Computed values

FeZr6Cl15 [Im-3m] by r²SCAN+rVV10 -> magnetic moment 0.0 μB per atom
RbV2WO8 [C2/m] by r²SCAN+U -> magnetic moment 0.0 μB per atom
Mg2GaAs [R-3m] by r2SCAN meta-GGA -> bare Drude plasma energy 3.40 eV, unscreened plasma energy (minimum over polarisation directions) 1.67 eV, lowest plasmon excitation energy 14.07 eV, interband threshold energy Eib 0.79 eV, solar energy absorption of an opaque layer 60 %, visible light transmission (VLT) through a 10 nm film 42 %
Ba2Ca2Bi2S [I4/mmm] by r²SCAN+rVV10 -> Pugh's ratio B/G 1.48, longitudinal sound velocity 3.62 km s⁻¹, transverse sound velocity 2.16 km s⁻¹, vm 2.39 km s⁻¹, Debye temperature θD 215 K, minimum lattice contribution to the thermal conductivity 0.41 W m-1 K-1
PdAgZn2 [Fm-3m] by r2SCAN meta-GGA -> bare Drude plasma energy 9.01 eV, localized surface plasmon resonance quality factor −ε1/ε2 at 633 nm 10, solar energy absorption of an opaque layer 15 %, visible light transmission (VLT) through a 10 nm film 67 %, average imaginary part of the interband relative permittivity (800–2500 nm) 2.7
Sr3Cu4 [Cmcm] by r2SCAN meta-GGA -> average partial charge on strontium by Bader partitioning 1.21 e, average partial charge on copper by Bader partitioning -0.91 e
Rb2LiSrCl5 [Cmc21] by r²SCAN+rVV10 -> E_above_hull 30 meV atom⁻¹, E_coh per atom 3.76 eV/atom, volumetric mass density 2.81 g/cc
YAlTe3 [Ama2] by r²SCAN+rVV10 -> average partial charge on yttrium by Bader partitioning 1.86 e, average partial charge on aluminum by Bader partitioning 1.97 e, average partial charge on tellurium by Bader partitioning -1.28 e
Y6MgZn5 [Immm] by r2SCAN meta-GGA -> bulk modulus B0 61 GPa
PtCuGa [P3m1] by r2SCAN meta-GGA -> cell volume per atom 14 Å³/atom
ordered Cu4Te0.5S2.5 [F-43m] by r2SCAN meta-GGA -> S 3p orbital occupancy per atom 4.9, mean energy of the filled sulfur 3p states measured from the Fermi level -4.14 eV
ZnScRhO4 [Imma] by r²SCAN+SOC -> bandgap (r2SCAN, SOC included) 1.17 eV
Ba2Ca3Bi4 [P2_1/c] by r²SCAN+rVV10 -> 44 component of the elastic stiffness tensor in Voigt notation 25.3 GPa, 55 component of the elastic stiffness tensor in Voigt notation 22.5 GPa, 66 component of the elastic stiffness tensor in Voigt notation 26.5 GPa, 15 component of the elastic stiffness tensor in Voigt notation -1.1 GPa, 25 component of the elastic stiffness tensor in Voigt notation 3.7 GPa, 35 component of the elastic stiffness tensor in Voigt notation 0.4 GPa
Ba2CrTiSe6 [P-3m1] by r²SCAN+rVV10 -> main component Vzz of the EFG tensor at Ba 4.91 ×10²¹ V/m², EFG asymmetry parameter η at the Ba site 0.00, magnitude of CQ(Ba) 28.0 MHz, highest Ba NQR frequency 14.0 MHz, main component Vzz of the EFG tensor at Cr -1.00 ×10²¹ V/m², EFG asymmetry parameter η at the Cr site 0.01
LaNiC [P-1] by r2SCAN meta-GGA -> magnitude of CQ(Ni) 42.6 MHz, highest Ni NQR frequency 23.9 MHz, main component Vzz of the EFG tensor at C -3.70 ×10²¹ V/m², EFG asymmetry parameter η at the C site 0.50
Li3CmSe3 [R-3] by r²SCAN shifted to the HSE06 gap -> ordinary refractive index at 589 nm 2.31, n (E ∥ c, λ = 589 nm) 2.32
Hg3(AsO4)Cl [P213] by r2SCAN meta-GGA -> computed smallest same-k valence-to-conduction gap with SOC 2.69 eV
YFeAl5 [P4/mmm] by r2SCAN meta-GGA -> Y 4d orbital occupancy per atom 2.7, mean energy of the filled yttrium 4d states measured from the Fermi level -2.51 eV, Fe 3d orbital occupancy per atom 7.0, mean energy of the filled iron 3d states measured from the Fermi level -2.10 eV, Al 3p orbital occupancy per atom 2.1, mean energy of the filled aluminum 3p states measured from the Fermi level -3.26 eV
CsK2Ca2Cl7 [I4/mmm] by r²SCAN+rVV10 -> cell volume per atom 31 Å³/atom
HfZrCoNi [F-43m] by r2SCAN meta-GGA -> volume-normalised absorption cross-section of a small spherical particle in water over 400–700 nm 15 μm²/μm³, volume-normalised absorption cross-section of a small spherical particle in water over 700–1350 nm 6.7 μm²/μm³
Zr3Au4Zn4 [Immm] by r2SCAN meta-GGA -> formation energy from the elements -0.5 eV/atom
HfZr12In3 [P4/mmm] by r2SCAN meta-GGA -> (ρλ)_max (worst transport axis) 25.4 ×10⁻¹⁶ Ω m²
CaGaNpCl6 [P-31c] by r²SCAN+rVV10 -> effective density of states in the valence band at room temperature 1.5e+21 per cm³, energy separation to the next valence band of the same spin 0.00 eV, depth of the opposite-spin valence-band top below the VBM 1.22 eV
Cs3CuCd2Br9 [P-3m1] by r²SCAN+rVV10 -> formation energy from the elements -1.3 eV/atom
NbFe2B2 [I4/mmm] by r2SCAN meta-GGA -> plasma frequency ωp 3.29 eV, rms electron group velocity at EF 3.25 ×10⁵ m/s, ρ0λ product 16.0 ×10⁻¹⁶ Ω m², smallest intraband plasma frequency 3.00 eV, Drude plasma energy (maximum over directions) 3.43 eV, ρλ along the most favorable axis 14.1 ×10⁻¹⁶ Ω m²
Fe2VGa [P4/mmm] by r2SCAN meta-GGA -> nearest-neighbour bond length d(Fe–Ga) 2.52 Å, nearest-neighbour bond length d(Fe–V) 2.52 Å
ordered Mg0.5Cd0.5Te [Cm] by r²SCAN+rVV10 -> bulk modulus B0 40 GPa
C3H2Cl3N3 [P2_1/c] by HSE06 hybrid DFT -> computed energy band gap 4.7 eV
La2InSe [Cmcm] by r²SCAN+rVV10 -> In 5p orbital occupancy per atom 2.2, mean energy of the filled indium 5p states measured from the Fermi level -1.30 eV, Se 4p orbital occupancy per atom 4.5, mean energy of the filled selenium 4p states measured from the Fermi level -4.21 eV
Co4CuAl12 [C2/m] by r2SCAN meta-GGA -> average Bader volume per Co atom 29.0 Å3, average Bader volume per Cu atom 17.0 Å3, average Bader volume per Al atom 8.4 Å3
RbCuMnS3 [P2_1/m] by HSE06 hybrid DFT -> computed spin-resolved band gap (one channel) 1.79 eV
Hf4C3 [R-3m] by r2SCAN meta-GGA -> Im ε_inter at ħω = 0.5 eV 27, Im ε_inter at ħω = 0.75 eV 30, Im ε_inter at ħω = 1 eV 24, Im ε_inter at ħω = 1.25 eV 21, Im ε_inter at ħω = 1.5 eV 17, Im ε_inter at ħω = 2 eV 16